First-principles data

| formula | space group | system | theory | remark | E_b(solute–vacancy), with E_b > 0 for attraction [eV] |
|---|---|---|---|---|---|
| ruthenium monosilicide (RuSi) | Pm-3m, No. 221 | Re diffusion by exchange with a vacancy, on Ru's site, paired with a vacancy of Ru | r²SCAN | not checked against measurements | -0.13 |